formula	symmetry	case	theory	remark	result
wurtzite indium(III) antimonide	P6_3mc, no. 186	+3.6% [1-100]/[0001] shear strain	r2SCAN	-	energy difference ΔE with respect to the unstrained lattice 2.474 meV/atom; τ_shear 0.633 GPa
As1 Ba1 Pt2	I-42d, no. 122	-2% [110] uniaxial strain	HISS	-	energy difference ΔE with respect to the unstrained lattice 1.051 meV/atom; applied uniaxial stress (σ > 0 for tension) -0.614 GPa
fluorite-type SrCl2	Fm-3m	-4.5% biaxial strain in the (001) plane, other dimensions held	LDA	-	energy difference ΔE with respect to the unstrained lattice 39.90 meV/atom; average in-plane stress (tensile positive) -6.022 GPa
Ga4 In1 P3 Sb2	R3m, no. 160	+3% biaxial strain in (0001), no Poisson relaxation	r2SCAN+D3(BJ)-ATM	-	energy difference ΔE with respect to the unstrained lattice 21.18 meV/atom; average in-plane stress (tensile positive) 4.319 GPa
CsRbOsO2F4	Cm	+3% biaxial strain in the (001) plane	r2SCAN	-	energy difference ΔE with respect to the unstrained lattice 4.991 meV/atom; average in-plane stress (tensile positive) 1.461 GPa
lithium niobite (LiNbO2)	-	+2.4% biaxial strain in (11-20), no Poisson relaxation	r2SCAN	-	energy difference ΔE with respect to the unstrained lattice 12.20 meV/atom; average in-plane stress (tensile positive) 8.573 GPa
ordered ZnS0.2Te0.8	R3m, no. 160	+1.12% [11-20]/[0001] shear strain	PET-MAD-S 1.6 (machine-learned potential)	-	energy difference ΔE with respect to the unstrained lattice 0.244 meV/atom; τ_shear 0.262 GPa
GaAl2N3	P3m1	-2% biaxial strain in the (0001) plane	MS-PBEl	-	energy difference ΔE with respect to the unstrained lattice 14.66 meV/atom; average in-plane stress (tensile positive) -10.59 GPa
F2 Sr2 Te2 Zn1	P-4m2, no. 115	+3.6% biaxial strain in (100), no Poisson relaxation	r2SCAN	-	energy difference ΔE with respect to the unstrained lattice 21.20 meV/atom; average in-plane stress (tensile positive) 3.625 GPa
ZrTi2Ni3Si3	P3m1	+3% biaxial strain in the (0001) plane	PBEsol	-	energy difference ΔE with respect to the unstrained lattice 25.36 meV/atom; average in-plane stress (tensile positive) 8.876 GPa
Br1 Cl1 Sr1	R-3m, no. 166	(11-20) plane strained biaxially by -0.5%	PBEsol	-	energy difference ΔE with respect to the unstrained lattice 0.218 meV/atom; average in-plane stress (tensile positive) -0.235 GPa
CsRb2At3	P-3m1	-0.5% biaxial strain in the (0001) plane	AM05	-	energy difference ΔE with respect to the unstrained lattice 0.106 meV/atom; average in-plane stress (tensile positive) -0.052 GPa
ordered Cd0.25Zn0.75Se	R3m, no. 160	(11-20) plane strained biaxially by +2.4%	PBEsol	-	energy difference ΔE with respect to the unstrained lattice 9.133 meV/atom; average in-plane stress (tensile positive) 2.538 GPa
Al2 In2 N3 P1	Cm, no. 8	+0.5% [001] uniaxial strain	LDA	-	energy difference ΔE with respect to the unstrained lattice 0.192 meV/atom; applied uniaxial stress (σ > 0 for tension) 0.834 GPa
Ag3 K1 Se4 Zr1	P-43m, no. 215	uniaxial strain ∥ [110]: +1.6%, transverse dimensions constant	PET-OMat-S (machine-learned potential)	-	energy difference ΔE with respect to the unstrained lattice 0.906 meV/atom; applied uniaxial stress (σ > 0 for tension) 0.568 GPa
Cd3 S2 Te4 Zn3	Cm, no. 8	(001) plane strained biaxially by +1.5%	PBEsol	-	energy difference ΔE with respect to the unstrained lattice 3.465 meV/atom; average in-plane stress (tensile positive) 1.311 GPa
MgTe	R3m	-0.5% biaxial strain in the (0001) plane	r2SCAN	-	energy difference ΔE with respect to the unstrained lattice 0.355 meV/atom; average in-plane stress (tensile positive) -0.338 GPa
Pb4 S2 Se1 Te1	P4mm, no. 99	+4.5% [100] uniaxial strain	MS-PBEl	-	energy difference ΔE with respect to the unstrained lattice 9.622 meV/atom; applied uniaxial stress (σ > 0 for tension) 2.309 GPa
Sn5Ge2Si3	Imm2	-2.4% biaxial strain in the (100) plane, other dimensions held	GFN1-xTB (tight binding)	-	energy difference ΔE with respect to the unstrained lattice 14.96 meV/atom; average in-plane stress (tensile positive) -3.741 GPa
C2 O6 Sr1 Zn1	R-3, no. 148	(10-10) plane strained biaxially by +0.75%	SevenNet-l3i5+D3(BJ) (machine-learned potential)	-	energy difference ΔE with respect to the unstrained lattice 0.461 meV/atom; average in-plane stress (tensile positive) 0.832 GPa
alpha-tin(II) selenide	Pnma, no. 62	uniaxial strain ∥ [100]: +1.6%, transverse dimensions constant	rVV10	-	energy difference ΔE with respect to the unstrained lattice 1.097 meV/atom; applied uniaxial stress (σ > 0 for tension) 0.756 GPa
Ag1 In3 Sb2 Te2	P-4m2, no. 115	(001) plane strained biaxially by +1%	optB88-vdW	-	energy difference ΔE with respect to the unstrained lattice 0.938 meV/atom; average in-plane stress (tensile positive) 0.402 GPa
Ni5 Ta1	F-43m, no. 216	+2.4% [111] uniaxial strain	PET-MAD-S 1.6 (machine-learned potential)	-	energy difference ΔE with respect to the unstrained lattice 6.323 meV/atom; applied uniaxial stress (σ > 0 for tension) 7.228 GPa
MnP-type palladium monosilicide	Pnma, no. 62	(100) plane strained biaxially by -1.2%	r2SCAN	doubtful	energy difference ΔE with respect to the unstrained lattice 3.772 meV/atom
Sc2YAl2N5	R3m	-1.5% biaxial strain in the (0001) plane	r2SCAN	-	energy difference ΔE with respect to the unstrained lattice 7.949 meV/atom; average in-plane stress (tensile positive) -8.095 GPa
Fe1 Mn5	P-62m, no. 189	+2.25% [11-20]/[1-100] shear strain	MEAM (force field)	-	energy difference ΔE with respect to the unstrained lattice 0.758 meV/atom; τ_shear 0.877 GPa
zinc blende aluminium nitride	-	uniaxial strain ∥ [111]: +1.5%, transverse dimensions constant	SOGGA	-	energy difference ΔE with respect to the unstrained lattice 3.096 meV/atom; applied uniaxial stress (σ > 0 for tension) 6.462 GPa
InGaZnO4	R3m	-3% uniaxial strain along [11-20]	PBEsol	-	energy difference ΔE with respect to the unstrained lattice 5.436 meV/atom; applied uniaxial stress (σ > 0 for tension) -5.016 GPa
ZnTiO3	P-1	+1% biaxial strain in the (001) plane	rigid-ion Morse (force field)	-	energy difference ΔE with respect to the unstrained lattice 1.084 meV/atom; average in-plane stress (tensile positive) 1.215 GPa
LaAuSn	P63mc	-1% biaxial strain in the (0001) plane	OFR2	-	energy difference ΔE with respect to the unstrained lattice 2.760 meV/atom; average in-plane stress (tensile positive) -1.448 GPa
B3 N2 P1	I-4m2, no. 119	(110) plane strained biaxially by +1.5%	r2SCAN	-	energy difference ΔE with respect to the unstrained lattice 6.593 meV/atom; average in-plane stress (tensile positive) 9.382 GPa
ordered Sn0.25Si0.75	P-3m1, no. 164	+3% [0001] uniaxial strain	GFN1-xTB (tight binding)	-	energy difference ΔE with respect to the unstrained lattice 8.496 meV/atom; applied uniaxial stress (σ > 0 for tension) 3.601 GPa